DFT results

Formula	Space group	Case	Functional	Calculated lowest direct band-gap energy E_dir [eV]
Sc2AlN3	I4/mmm	(110) surface, 11.0 Å film	r²SCANh	1.798